Formula & Space group & Theory & Result \\
\hline
Ba$_2$NiOsO$_6$ & P$\bar{3}$m1 & r²SCAN+U & states at Fermi level with spin-orbit coupling 0.37 per eV per atom \\
TaWRh$_6$ & P4/mmm & r2SCAN & states at Fermi level with spin-orbit coupling 0.54 per eV per atom; cohesive energy with spin-orbit coupling 6.28 eV/atom \\
SmPtGe$_2$ & Immm & r2SCAN & states at Fermi level with spin-orbit coupling 0.28 per eV per atom \\
TiIr6Zn5 & Cmmm & r2SCAN & states at Fermi level with spin-orbit coupling 0.39 per eV per atom; cohesive energy with spin-orbit coupling 4.58 eV/atom \\
PtSnP & P2$_1$/c & r2SCAN & states at Fermi level with spin-orbit coupling 0.02 per eV per atom \\
Y5Ir3 & P63/mcm & r2SCAN & states at Fermi level with spin-orbit coupling 0.57 per eV per atom; cohesive energy with spin-orbit coupling 5.71 eV/atom \\
TaVMo & P4/nmm & r2SCAN & states at Fermi level with spin-orbit coupling 1.03 per eV per atom \\
CrPd12Sb3 & P4/mmm & r2SCAN & states at Fermi level with spin-orbit coupling 0.31 per eV per atom \\
PuOsB2 & Pnma & r2SCAN & states at Fermi level with spin-orbit coupling 0.38 per eV per atom \\
CuMo$_6$Te$_6$ & C2/m & r²SCAN+rVV10 & states at Fermi level with spin-orbit coupling 0.34 per eV per atom \\
Sc$_2$HfCu & P4/mmm & r2SCAN & states at Fermi level with spin-orbit coupling 0.92 per eV per atom; cohesive energy with spin-orbit coupling 4.57 eV/atom \\
La$_6$RhBi$_2$ & P$\bar{6}$2m & r²SCAN+rVV10 & states at Fermi level with spin-orbit coupling 0.82 per eV per atom \\